We ran optB88-vdW on a neutral Vac<sub>Te</sub> center (site 1 of 4) in Zr<sub>3</sub>TiTe<sub>8</sub> (C2/m) (24-atom cell, from the pure elements) (remark: doubtful: it includes the strain energy of another functional's geometry) and found that its energy of formation is 2.8 eV.
We ran OFR2 on a (001) thin film of TiPt<sub>4</sub> (about 14 Å thick (on the ordered crystal's own axes), with Ir for the outermost Pt) and found that its density of electronic states g(E) within roughly 0.2 eV on either side of the Fermi level is 0.840 states/eV per atom.
We ran r²SCAN on a neutral Ca interstitial in Ca5CoO6 (C2/m) (36-atom cell, from the pure elements) and found that its energy of formation is 1.1 eV.
When a neutral Vac<sub>Sn</sub> center in Mg<sub>3</sub>Ir<sub>2</sub>RhSn<sub>3</sub> (P-62m) (27-atom cell, from the pure elements) is calculated with PET-OMAD-S (machine-learned potential), the energy of formation is 2.2 eV.